an extra O atom in amorphous Ru72B28 (mean over cells, without zero-point energy) was studied in r2SCAN (remark: not checked against measurements; an unconverged hop may be higher; leaves out a cell with no converged saddle; for H in metallic glasses such barriers are mostly above the measured ones; a learned potential made the glass), where its activation energy of permeation (per atom, from triplet O2 gas) equals 1.01 eV.
an additional Br atom in a-Ru<sub>50</sub>Ta<sub>50</sub> (in one cell, at the highest saddle of the easiest endless path, with nearby atoms Ru 2.33, Ta 2.39, Ta 2.50, Ru 2.61, Ru 2.71, Ta 2.74, Ta 2.77, Ta 2.85 Å away, without zero-point energy) was studied in RPBE on rescaled r2SCAN geometries (remark: not checked against measurements; the chain of hops may not join up in DFT; for H in metallic glasses such barriers are mostly above the measured ones; a learned potential made the glass), where its activation energy of permeation (per atom, from Br2 gas) equals 4.30 eV.
an additional N atom in a-Ru<sub>37</sub>Ta<sub>37</sub>N<sub>26</sub> (in one cell, at the highest saddle of the easiest endless path, with nearby atoms Ru 1.90, Ru 1.90, Ru 2.13, Ta 2.15, Ta 2.46 Å away, without zero-point energy) was studied in RPBE on rescaled r2SCAN geometries (remark: not checked against measurements; exchange with the host's own atoms wasn't searched, and may be easier; for H in metallic glasses such barriers are mostly above the measured ones; a learned potential made the glass), where its activation energy of permeation (per atom, from N2 gas) equals 1.26 eV and its activation energy of diffusion equals 1.81 eV.
Within RPBE on rescaled r2SCAN geometries, an additional N atom in a-Ru<sub>80</sub>P<sub>20</sub> (one simulation box, energy maximum along the lowest-barrier percolating route, surrounded by Ru at 1.87, 1.89 and 1.93 Å, before zero-point correction) (remark: not checked against measurements; for H in metallic glasses such barriers are mostly above the measured ones; a learned potential made the glass) is found to have an activation energy of permeation (per atom, from N2 gas) of 2.01 eV and an activation energy of diffusion of 1.30 eV.
an extra S atom in amorphous TiN (in one cell, at the highest saddle of the easiest endless path, with nearby atoms Ti 2.22, Ti 2.25, Ti 2.32, Ti 2.39, Ti 2.47 Å away, without zero-point energy) was studied in RPBE on rescaled r2SCAN geometries (remark: not checked against measurements; an unconverged hop may be higher; for H in metallic glasses such barriers are mostly above the measured ones; a learned potential made the glass), where its activation energy of permeation (per atom, from triplet S2 gas) equals 1.88 eV.
Within RPBE on rescaled r2SCAN geometries, an additional H atom in a-Ta<sub>50</sub>C<sub>25</sub>N<sub>25</sub> (in one cell, at the highest saddle of the easiest endless path, with nearby atoms Ta 1.80, Ta 1.84, C 1.85, Ta 2.19, Ta 2.25 Å away, without zero-point energy) (remark: not checked against measurements; a cell of the glass isn't fully settled; the settled glass's own saddles weren't calculated, which makes the barrier unsure; for H in metallic glasses such barriers are mostly above the measured ones; a learned potential made the glass) is found to have an activation energy of permeation (per atom, from H2 gas) of 1.05 eV and an activation energy of diffusion of 1.42 eV.
Within RPBE on rescaled r2SCAN geometries, an additional F atom in a-Ti<sub>47</sub>N<sub>33</sub>O<sub>20</sub> (one simulation box, energy maximum along the lowest-barrier percolating route, surrounded by Ti at 1.93, 1.98 and 2.41 Å, before zero-point correction) (remark: not checked against measurements; for H in metallic glasses such barriers are mostly above the measured ones; a learned potential made the glass) is found to have an activation energy of permeation (per atom, from F2 gas) of -1.97 eV.
an extra O atom in amorphous Mo36Si18N46 (in one cell, at the highest saddle of the easiest endless path, with nearby atoms Si 1.61, Mo 1.89, N 2.22 Å away, without zero-point energy) was studied in r2SCAN (remark: not checked against measurements; for H in metallic glasses such barriers are mostly above the measured ones; a learned potential made the glass), where its activation energy of permeation (per atom, from triplet O2 gas) equals -0.74 eV and its activation energy of diffusion equals 2.67 eV.
an additional O atom in a-Ni<sub>60</sub>Nb<sub>40</sub> (ensemble average over cells, no zero-point contribution) was studied in r2SCAN (remark: not checked against measurements; an unconverged hop may be higher; for H in metallic glasses such barriers are mostly above the measured ones; a learned potential made the glass), where its activation energy of permeation (per atom, from triplet O2 gas) equals -1.92 eV.
Within PBEsol on rescaled r2SCAN geometries, an additional Br atom in a-TaN (in one cell, at the highest saddle of the easiest endless path, with nearby atoms Ta 2.48, N 2.55, Ta 2.56, Ta 2.68, Ta 2.77, Ta 2.79, Ta 2.79, Ta 3.07 Å away, without zero-point energy) (remark: not checked against measurements; a cell of the glass isn't fully settled; the settled glass's own saddles weren't calculated, which makes the barrier unsure; for H in metallic glasses such barriers are mostly above the measured ones; a learned potential made the glass) is found to have an activation energy of permeation (per atom, from Br2 gas) of 4.68 eV.
Within PBEsol on rescaled r2SCAN geometries, an additional S atom in a-Ta<sub>4</sub>N<sub>5</sub> (in one cell, at the highest saddle of the easiest endless path, with nearby atoms N 1.96, Ta 2.40, Ta 2.46, Ta 2.47, Ta 2.76 Å away, without zero-point energy) (remark: not checked against measurements; for H in metallic glasses such barriers are mostly above the measured ones; a learned potential made the glass) is found to have an activation energy of permeation (per atom, from triplet S2 gas) of 1.73 eV.
an additional C atom in a-Ru<sub>80</sub>P<sub>20</sub> (one simulation cell, highest-energy saddle on the lowest-barrier system-spanning path, near neighbours Ru 1.90, 1.91, 1.95, 2.37 Å, without ZPE) was studied in PBEsol on rescaled r2SCAN geometries (remark: not checked against measurements; for H in metallic glasses such barriers are mostly above the measured ones; a learned potential made the glass), where its activation energy of permeation (per atom, from diamond) equals 1.92 eV and its activation energy of diffusion equals 1.50 eV.
Within PBEsol on rescaled r2SCAN geometries, an additional N atom in a-Ti<sub>35</sub>Al<sub>15</sub>N<sub>50</sub> (one model cell, saddle point controlling the easiest unbounded migration path, neighbouring Al (1.87 Å) and Ti (1.91, 1.91, 2.19 Å), no ZPE) (remark: not checked against measurements; exchange with the host's own atoms wasn't searched, and may be easier; for H in metallic glasses such barriers are mostly above the measured ones; a learned potential made the glass) is found to have an activation energy of permeation (per atom, from N2 gas) of 0.72 eV and an activation energy of diffusion of 3.13 eV.
an additional F atom in a-Ir<sub>45</sub>Ta<sub>55</sub> (ensemble average over cells, no zero-point contribution) was studied in PBEsol on rescaled r2SCAN geometries (remark: not checked against measurements; the search's rougher settings may have chosen the wrong site or path; an unconverged hop may be higher; for H in metallic glasses such barriers are mostly above the measured ones; a learned potential made the glass), where its activation energy of permeation (per atom, from F2 gas) equals -0.31 eV.